DFT results

Formula, Space group, Case, Method, Remark, Result
cubic SrTiO3, Pm-3m, Co on Ti's site, DD-RSH-CAM, less sure for a partly filled d or f shell; a charge may not be stable; this method missed its lab check, transition level above valence band (+2/+1) 0.85 eV; transition level below conduction band (+2/+1) 3.42 eV
pair of neutral Xe and Bi atoms in vacuum, -, "zero of energy at infinitely separated atoms, lowest electronic state obtained", scalar-relativistic ωB97M-V, not checked against measurements, interaction energy (0.9 Å apart) 629.7 eV; interaction energy (1 Å apart) 405.0 eV; interaction energy (1.1 Å apart) 265.7 eV
amorphous indium gallium zinc oxide with an atomic ratio of In:Ga:Zn = 2:2:1, -, "O atom (bonded to 2 In, 1 Ga and 1 Zn; 3.61 Å from the defect) at interstitial H (charge -1; as a hydroxyl; nearest metals Ga at 2.4 Å, In at 2.6 Å, In at 2.6 Å, In at 2.6 Å and In at 2.9 Å)", r2SCAN meta-GGA, "not checked against measurements; a learned potential made the glass; it may ionize in a larger cell; metals trap two of the electrons, and in HSE06 such forms are almost never as stable as charge +1; without the cell's charged background, about 0.2 eV higher per unit of positive charge; with the core hole its sign may differ", initial-state O 1s binding-energy shift (relative to its element's mean in the defect-free film) 0.04 eV; initial-state O 1s binding-energy shift (relative to the same atom without the defect) 0.02 eV
cubic Sc2O3, -, F_{O} center, DD-RSH-CAM, this method missed its lab check, highest stable charge 1 e; lowest stable charge -1 e
SO2 on clean Co(0001), -, "intact molecule, surface coverage 1.19 nm^-2", rev-vdW-DF2, the same calculation in r2SCAN+rVV10 missed its lab check, adsorption energy (negative if bound) -1.65 eV
gas-phase dissociative electron attachment e⁻ + GaMe2(nBu) → GaMe(nBu) + CH3⁻, -, -, ωB97M-V//ωB97X-D3(BJ), not checked against measurements, thermochemical threshold energy at 0 K 3.19 eV
InGaZnO4, P2/m, "vacancy of Zn, with its cations ordered, net spin 1 μB at charge +1 and 0 μB at charge 0", DD-r2SCAN + one-dimensional multiphonon theory with HSE06 coupling, "one charge is never the lowest (negative U); from an extrapolated curve; such values missed their lab check badly, and real capture can be far faster", direct multiphonon capture cross-section at 300 K (hole capture at charge 0) 4.8e-15 cm²
orthorhombic TiSi2, Fddd, "Si_{i} center, a < b < c", RPBE, not checked against measurements, effective formation energy (stoichiometric crystal at 300 °C) 2.32 eV
clean InN (10-10), -, "neutral C atom on N's site, A = 1.61 nm² per surface cell", rev-vdW-DF2//r2SCAN+rVV10, r2SCAN+rVV10 missed its lab check, segregation energy from the sixth atomic layer to the top atomic layer (negative if favourable) -0.43 eV; segregation energy from the sixth atomic layer to the second atomic layer (negative if favourable) -0.41 eV; segregation energy from the sixth atomic layer to the third atomic layer (negative if favourable) -0.16 eV; segregation energy from the sixth atomic layer to the fourth atomic layer (negative if favourable) -0.11 eV
reaction MoH2(Cp)* → MoH(Cp)* + H* on Mo(321), -, -, r2SCAN+rVV10//rev-vdW-DF2, this method puts whole depositions too far uphill, reaction energy (each species adsorbed separately) -0.17 eV
reaction RuHF(g) → RuF(g) + H(g), -, -, ωB97M-V//ωB97X-D3(BJ), not checked against measurements; a ground state's spin is unsure, bond dissociation energy at 0 K 2.55 eV
"OH-covered monoclinic HfO2(-111) (2.3 terminal OH nm⁻², 2.3 bridging OH nm⁻²)", -, "band of the skeletal bend at Si bonded to two C, N and O (mixed with the Hf-O stretch of O bonded to Hf and Si; the higher in wavenumber of 2 such; one mode per cell) at the reacting site after the step O-H* + SiMe2(NMe2)2 → O-SiMe2(NMe2)* + HNMe2, in-plane cell area of 1.3 nm²", r2SCAN+rVV10, "such values missed their lab check in r2SCAN+rVV10; the product may have lower forms; less sure, as it couples to atoms that were held", harmonic wavenumber 490 cm-1; harmonic wavenumber with D in place of H 462 cm-1
wurtzite ZnO, P63mc, "C on O's site, neutral, 2 unpaired electrons, 1e20 defects/cm³", HSE06 (partly with r2SCAN force constants) + T-matrix and Boltzmann transport, "the same calculation in r2SCAN missed its lab check; leaves out scattering by the defect's spin or reorientation; the change in the bonds probably reaches beyond the atoms calculated; from a small supercell, whose images affect the defect strongly; the longest shear waves are probably too slow", mean phonon-defect scattering rate from the mass change alone (0.5 THz) 3.9e-05 ns⁻¹; mean phonon-defect scattering rate from the mass change alone (1 THz) 0.00055 ns⁻¹
conversion of adsorbed Ru(C2H5) and adsorbed oxygen into adsorbed Ru(CH3CH) and adsorbed OH on Ru(10-15), -, -, harmonic transition-state theory on RPBE//rev-vdW-DF2, -, "log10 of the forward rate constant in s⁻¹ (200 °C, per site at unit coverages) -0.1; log10 of the forward rate constant in s⁻¹ (300 °C, per site at unit coverages) 2.2; log10 of the forward rate constant in s⁻¹ (400 °C, per site at unit coverages) 3.7; log10 of the backward rate constant in s⁻¹ (300 °C, per site at unit coverages) 1.9"
a-In-Zn-O (cation ratio In:Zn = 1:5), -, "In atom (neighbours O at 2.11, 2.17, 2.23 and 2.30 Å; H at 1.74 Å; nearest metal Zn at 3.05 Å; 1.74 Å from the defect) at an O vacancy holding two H (charge 0; as two H on metals; the missing O was bonded to 3 In; nearest metals In at 2.0 Å, In at 2.3 Å, In at 2.8 Å, Zn at 3.5 Å and Zn at 3.6 Å)", HSE06 on r2SCAN geometries, "such values missed their lab check, which had only other elements; a learned potential made the glass", quadrupole coupling C_Q of ¹¹⁵In -345 MHz; field-gradient asymmetry η 0.74
amorphous SiO2 with 4.1 OH per nm², -, "reaction O-H* + SiH(NMe2)3 → O-SiH(NMe2)2* + HNMe2 (first ligand exchange), 1.45 nm² cell", ωB97M-V//r2SCAN+rVV10, r2SCAN+rVV10 missed its lab check on barriers; a higher saddle may lie on the way; a lower path may exist; one patch of a glass that a learned potential made; the saddle covers only a later part of the step, "activation barrier (from the adsorbed state) 0.56 eV; transition-state energy (relative to the separated reactants) -0.68 eV; reverse barrier (from the adsorbed products) 0.61 eV; overall barrier (largest rise from any state to a later one, desorption included) 0.56 eV"